## Ga12RhU4 (space group Im-3m)
DFT (r2SCAN) results
shear modulus: 73.3 GPa
Young's modulus: 176 GPa
Poisson ratio: 0.20
density: 9.90 g/cm³
hydrostatic bulk modulus: 99.1 GPa
universal anisotropy index: 0.04

## AmCaLi6O6 (space group P-31c)
DFT (r2SCAN) results
mean electron effective mass: 12.00 electron masses